NiPt (P-6m2), (11-20)-oriented surface, thickness t = 8.0 Å; DFT-PBEsol; workfunction: 5.1 eV
RuB2 (Pmmn), (100) surface, 4.3 Å film; DFT (LDA); workfunction: 5.3 eV
W2MoSi6 (C222), (001)-oriented surface, thickness t = 19.7 Å; DFT (LDA); workfunction: 4.5 eV
CuAl (P4/mmm), (110)-oriented surface, thickness t = 6.2 Å; RPBE+D3; workfunction: 4.3 eV
L10 NiCu, (110)-oriented surface, thickness t = 5.2 Å; DFT-PBE; workfunction: 4.9 eV
TaNbCN (R3m), (11-20)-oriented surface, thickness t = 6.3 Å; DFT-PBEsol; workfunction: 3.9 eV
Nb5CN4 (I4/m), (110)-oriented surface, thickness t = 14.8 Å; DFT (r2SCAN); workfunction: 3.1 eV
TiMoSi4 (F222), (110)-oriented surface, thickness t = 6.1 Å; RPBE; workfunction: 4.1 eV